{"formula": "BaF5Rh", "sg": "#15", "xc": "r2SCAN shifted to the HSE06 gap", "refractive index nb at 589 nm": 1.57, "index of refraction for 589 nm light polarized perpendicular to the bc-plane": 1.59, "nc(589 nm)": 1.73}
{"formula": "K3Pm2TmTe6", "sg": "C2/m", "xc": "r2SCAN+rVV10 shifted to the HSE06 gap", "refractive index n for 589 nm light polarised normal to (001)": 2.59, "refractive index nb at 589 nm": 2.93, "refractive index along the a axis at 589 nm": 2.93}